chalcopyrite ZnGeP2, neutral Zn monovacancy, Zn-rich / r2SCAN meta-GGA / ΔEf 3.19 eV